Computed values

PBEsol gives the ferroelectric orthorhombic phase of HfO2 with 25% Zr on cation sites, the dopants filling neighbouring cation layers perpendicular to [100] one after another (stress-free, Hf24Zr8O64 cell, lowest unconstrained path found for polarization reversal in 32 formula units) (remark: not checked against measurements) a switching barrier of 56.8 meV per formula unit.

LDA predicts that polar orthorhombic (Pca21) Hf0.5Zr0.5O2 with La on 3.12% of the cation sites, Ga on 3.12% of the cation sites and compensating vacancies on 1.56% of the O sites (stress-free, one quasi-random Hf15Zr15LaGaO63 cell, uniform polarization reversal through the tetragonal structure) (remark: not checked against measurements; the tetragonal structure is distorted) has a switching barrier of 50.1 meV per formula unit, an energy of the reversed state relative to the start, with the dopants left in place of 25.3 meV per formula unit and a spontaneous polarization (half the charge switched along c) of 50.5 μC/cm².